AgCuCdSiSe4 [I-4, No. 82] | PET-OMat-S (machine-learned potential) | volume: 25 Å³ per atom